DFT results

α-Nb$_2$C (100) in Pnma, 10.9 Å film by r2SCAN -> calculated band gap 0.0 eV [experiment: bulk NbC0.5 (alloy, orthorhombic): band gap = 0 eV (a metal, no gap)]
InScYN$_3$ (010) in Imm2, 9.5 Å film by PBE -> calculated band gap 1.3 eV